First-principles data

At the PBE+U level, Cs4Mn3NiF12 (R-3m) shows a calculated E_g sampled on the k-grid (possibly larger than the full-zone gap, set to 0 when less than 0.1 eV) of 4.35 eV.
According to PBE+U, Na₂ZnCoF₇ (Ima2) has a calculated E_g sampled on the k-grid (possibly larger than the full-zone gap, set to 0 when less than 0.1 eV) of 1.32 eV.
According to DFT (PBE), Mg₄CrZn₉ (C2/m) has a calculated E_g sampled on the k-grid (possibly larger than the full-zone gap, set to 0 when less than 0.1 eV) of 0.00 eV.
According to r2SCAN meta-GGA, K₂ZnMn₂O₆ (C222₁) has a calculated E_g sampled on the k-grid (possibly larger than the full-zone gap, set to 0 when less than 0.1 eV) of 0.15 eV.
At the PBE+U level, Gd2Mn3Ru (Ama2) shows a calculated E_g sampled on the k-grid (possibly larger than the full-zone gap, set to 0 when less than 0.1 eV) of 0.00 eV.
According to PBE+U, EuCrBC (Pmmn) has a calculated E_g sampled on the k-grid (possibly larger than the full-zone gap, set to 0 when less than 0.1 eV) of 0.00 eV.
At the r2SCAN meta-GGA level, SrBi₂Mn₂O₈ (R-3) shows a calculated E_g sampled on the k-grid (possibly larger than the full-zone gap, set to 0 when less than 0.1 eV) of 1.18 eV.
At the PBE+U level, EuPdRhGe₂ (P4/nmm) shows a calculated E_g sampled on the k-grid (possibly larger than the full-zone gap, set to 0 when less than 0.1 eV) of 0.00 eV.
At the PBE+U level, Zn₃BiFeO₆ (Cm) shows a calculated E_g sampled on the k-grid (possibly larger than the full-zone gap, set to 0 when less than 0.1 eV) of 0.92 eV.
According to DFT (PBE), Ho₃FeB₇ (Cmcm) (remark: 4f levels left out) has a calculated E_g sampled on the k-grid (possibly larger than the full-zone gap, set to 0 when less than 0.1 eV) of 0.00 eV.
According to r2SCAN meta-GGA, Ba₂MnTl₂O₆ (I4/mmm) has a calculated E_g sampled on the k-grid (possibly larger than the full-zone gap, set to 0 when less than 0.1 eV) of 0.00 eV.
At the r2SCAN meta-GGA level, NaV₄Mn₃O₁₂ (P-1) shows a calculated E_g sampled on the k-grid (possibly larger than the full-zone gap, set to 0 when less than 0.1 eV) of 0.00 eV.